Computed values

Si2H6* dissociation into SiH3SiH2* + H* on the Ir(211) surface at an acac coverage of 1.6 nm⁻², 1.82 nm² cell, acac: acetylacetonate by harmonic transition-state theory on RPBE//rev-vdW-DF2 (remark: it may split as it lands; the layer has a lower arrangement that the search missed; the search may have missed a lower arrangement of the layer; the saddle is mainly another motion than the bond's breaking; may be too fast, as any rise to the separated fragments isn't counted; a reactant or product has no intact minimum; the reactant is unbound in this method, so this means little) -> log10 of the rate constant of the forward reaction in s⁻¹ at 200 °C 10.5, log10 of the rate constant of the forward reaction in s⁻¹ at 300 °C 10.8, log10 of the rate constant of the forward reaction in s⁻¹ at 400 °C 11.0
reaction Ru(C6H6)(chd)* → Ru(C6H6)* + chd* on Ru(10-15) precovered with 1.2 chd per nm², 1.69 nm² cell, chd: 1,3-cyclohexadiene by harmonic transition-state theory on optB88-vdW//rev-vdW-DF2 (remark: the same calculation in rev-vdW-DF2 missed its lab check on clean surfaces' barriers; an adsorbate's ring lies on the surface, and has nearly left its metal; DFT didn't follow the whole path; may be too fast, as any rise to the separated fragments isn't counted) -> log10 of the rate constant of the forward reaction in s⁻¹ at 200 °C 11.5, log10 of the rate constant of the forward reaction in s⁻¹ at 300 °C 11.7, log10 of the rate constant of the forward reaction in s⁻¹ at 400 °C 11.8